## low-density a-InGaZnO₄ model with ρ = 5.53 g·cm⁻³, In atom (neighbours O at 2.09, 2.10, 2.17, 2.21, 2.32 and 2.40 Å; nearest metal Zn at 3.06 Å; 7.09 Å from the defect) at an O vacancy holding one H (charge 0; as H on metal; the missing O was bonded to 1 In, 2 Ga and 1 Zn; nearest metals Ga at 1.8 Å, In at 2.5 Å, Ga at 2.6 Å, Zn at 2.6 Å and Zn at 3.3 Å)
HSE06 on r²SCAN geometries results
remark: a learned potential made the glass; it may ionize in a larger cell; this form is never the stable one in HSE06
net s spin on the atom (in its PAW sphere): 0.002 electrons
net p spin on the atom (in its PAW sphere): 0.000 electrons
net d spin on the atom (in its PAW sphere): 0.000 electrons